Simulation summary

crystal, symmetry, system, functional, remark, result
wurtzite CdS, P63mc, As on Cd's site, r²SCAN+rVV10, -, Bader charge of the As atom (defect charge +3) 1.20 e; Bader charge of the As atom (defect charge +2) 0.99 e; Bader charge of the As atom (defect charge +1) 0.93 e; Bader charge of the As atom (defect charge 0) 0.63 e
3C-gallium phosphide, -, aluminum at an interstitial site (Al_{i}), HSE06, a lower state may be missing; a further charge may be stable; this method missed its lab check, highest stable charge 3 e
corundum (alumina), -, "cobalt at an interstitial site (Co_{i}), spin magnetic moments of 2 and 3 μB in charge states +3 and +2, respectively, metastable in charge state +3", DD-r²SCAN, a lower electronic state was found; such values missed their lab check, vertical emission energy if radiative (electron capture at charge +3) 6.98 eV; vertical photoionization energy (electron release from charge +2) 10.02 eV; vertical emission energy if radiative (hole capture at charge +2) 0.12 eV; vertical photoionization energy (hole release from charge +3) 3.17 eV
a regular O atom near the interface of amorphous Al2O3 on amorphous InGa3Zn2O8, -, "1.2 Å into the amorphous Al2O3 from interface 1, total charge +1, reaction: O-H → H on another O, sought towards the channel's middle", HSE06, one path at one site in one model; the reactants have a lower arrangement; the products have a lower arrangement; not checked against measurements, reaction energy (final less initial state) -0.59 eV
Al–F scission on Al/Ir-terminated IrAl(110) (*Al(N(CH3)2)F → *Al(N(CH3)2) + *F), -, -, rev-vdW-DF2, this method puts whole depositions too far uphill, reaction energy (each species adsorbed separately) 1.22 eV
"SiN:H (amorphous, H content 20 at.%, model Si44N62H26)", -, "one Ar atom, most stable location in one simulation box, center-to-nearest-atom distance in undisturbed glass: 2.19 Å, shortest contact: Ar···H 2.46 Å", r²SCAN+rVV10, not checked against measurements; the glass is a bond-switching model, "solution energy (from the free gas, negative if bound) 0.22 eV; zero-point correction to the solution energy 0.02 eV"
beta-silicon nitride, P63/m, "carbon-carbon pair (C_{Si}–C_{Si}), charge +1, spin 1/2, about Cs symmetry, nucleus: C with 4 N at 1.46 to 1.53 Å, part of the defect, 1.46 Å from the atom with the most spin", HSE06, -, isotropic ¹³C hyperfine coupling a -30.9 MHz; axial ¹³C hyperfine coupling b (A∥ = a + 2b) 2.05 MHz; net spin on the atom (in its Voronoi cell) -0.011 electrons; net s spin on the atom (in its PAW sphere) -0.005 electrons; net p spin on the atom (in its PAW sphere) -0.021 electrons
the gas-phase dissociative electron attachment e⁻ + Si2Br6 → SiBr3⁻ + SiBr3, -, parent molecule: hexabromodisilane, r²SCAN-D4//ωB97X-D3(BJ), not checked against measurements, thermochemical threshold energy at 0 K -0.07 eV
Si dangling bond (backed by two Si and one O) near the interface of SiO2 on Si(001) (model 3), -, "0.7 Å into the Si from interface 2, total charge 0, reaction: Si• + HF → Si-F + H", HSE06, "one path at one site in one model; the released atom ends up bonded, not free; not checked against measurements", reaction energy (final less initial state) -0.72 eV
the gas-phase protolysis Rh(EtCp)(CO)2 + HI → RhI(CO)2 + EtCpH, -, EtCpH: 1-ethylcyclopentadiene, ωB97M-V//ωB97X-D3(BJ), -, Eckart tunneling factor at the highest transition state (100 °C) 1.6; Eckart tunneling factor at the highest transition state (200 °C) 1.4; Eckart tunneling factor at the highest transition state (300 °C) 1.3; Eckart tunneling factor at the highest transition state (400 °C) 1.2
monoclinic zirconia, P21/c, "oxygen divacancy (V_{O}–V_{O}), charge -1, spin 1/2, on the O site with 4 Zr at a mean 2.21 Å and the O site with 4 Zr at a mean 2.21 Å, about Ci symmetry, nucleus: O with 3 Zr at 2.05 to 2.15 Å, 3.69 Å from the atom with the most spin, mean of 2 alike", HSE06, -, isotropic ¹⁷O hyperfine coupling a -2.90 MHz; axial ¹⁷O hyperfine coupling b (A∥ = a + 2b) -0.50 MHz; quadrupole coupling eQVzz/h of ¹⁷O -0.53 MHz; field-gradient asymmetry η 0.17; net spin on the atom (in its Voronoi cell) 0.015 electrons; net p spin on the atom (in its PAW sphere) 0.001 electrons
gas-phase ion-pair dissociation e⁻ + PbF4 → PbF3⁺ + F⁻ + e⁻, -, -, r²SCAN-D4//ωB97X-D3(BJ), not checked against measurements, thermochemical threshold energy at 0 K 10.62 eV